According to r2SCAN+rVV10, a Sn atom (in Cl3Sn; bonded to 3 Cl, and to Si of the surface) of reacted SnCl4 (split into Cl3Sn (on Si) and Cl (on Si)) on Si(100)-(2×1):H with H–Si–Si–H dimers (θ = 0.85 nm⁻²) (remark: other products may be lower) has a Sn-Cl bond length (min) of 2.33 angstrom, a longest Sn-Cl bond distance of 2.34 angstrom, a d(Sn–Si_surf) of 2.58 angstrom and a perpendicular height above the outermost heavy atom of the adsorbate-free substrate of 2.4 angstrom.